DFT-r2SCAN predicts that La2PdGa10 in #139 has a mean Bader charge (La) of 1.47 e, a mean Bader charge (Pd) of -0.93 e and a mean Bader charge (Ga) of -0.20 e.
r²SCAN+rVV10 gives RbLaGe2Cl8 in #2 an electron density of states mass of 4.1 m_e, an effective density of conduction states at 300 K of 2.1e+20 per cm³, a distance to the next conduction band of 0.07 eV, a hole mass of 3.6 m_e, a hole density of states mass of 4.4 m_e and an effective density of valence states at 300 K of 2.3e+20 per cm³.